DFT results

1. decomposition of surface-bound CHCHCHC to CHCHC* and CH* on Ru/Si-terminated CsCl-type RuSi (110): harmonic transition-state theory on rev-vdW-DF2 (remark: this method missed its lab check on barriers) log10 of the forward rate constant in s⁻¹ (200 °C) -2.6, log10 of the forward rate constant in s⁻¹ (300 °C) 0.2, log10 of the forward rate constant in s⁻¹ (400 °C) 2.1, log10 of the backward rate constant in s⁻¹ (300 °C, per site at unit coverages) 2.5
2. a-InGaZnO<sub>4</sub> (6.9 OH/nm²), Al atom (bonded to 3 C, and to O of the surface) of intact adsorbed AlMe3, adsorbed at a surface density of 0.86 × 10¹⁴ per cm²: r²SCAN on r²SCAN+rVV10 geometries (remark: one small patch, and a learned potential made the glass; the surface is metastable, as it has a lower form; at best metastable, as a reacted form is lower) Bader charge of Al (ground state) 2.32 e, Bader charge of Al (with the core hole, counting its charge) 2.44 e, adsorbate's gain of Bader electrons with the core hole (which overstates the charge transfer) 0.15
3. bare Cu(111), ordered monolayer of the carboxylic acid C9H18O2 (R-COOH → RCOO* + ½ H2, R = octyl), 3.64 molecules per nm², 1 per cell: r²SCAN+rVV10 on rev-vdW-DF2 geometries (remark: this kind of calculation missed its lab check; such changes were mostly too negative) change in work function on coating -1.02 eV
4. gas-phase reaction Se(vinyl)2 → SeH(vinyl) + C2H2: ωB97M(2)//PBE0-D3(BJ) (remark: not checked against measurements) reaction enthalpy at 298 K 143.5 kJ/mol